Compound  Case  Method  Remark  ⁹¹Zr principal hyperfine coupling constant of smallest magnitude [MHz]  A(⁹¹Zr) principal value (middle in magnitude) [MHz]  ⁹¹Zr principal hyperfine coupling constant of largest magnitude [MHz]
m-zirconia  Pd substituting for Zr (Pd_Zr), charge -3, spin 1/2, about C1 symmetry, nucleus: Zr with 7 O at 1.96 to 2.31 Å, 3.69 Å from the atom with the most spin  HSE06  hardly checked against measurements for such a metal; the isotropic part is numerically unsure by about 3 MHz; the isotropic part lacks core polarization  -1.31  -2.46  -3.18
zircon (ZrSiO₄)  Al substituting for Si (Al_Si), charge +1, spin 1, about C2 symmetry, nucleus: Zr with 8 O at 2.06 to 2.30 Å, 2.22 Å from the atom with the most spin, mean of 2 alike  HSE06  a lower, rearranged state exists; the isotropic part is numerically unsure by about 3 MHz; the isotropic part lacks core polarization  3.86  4.01  4.67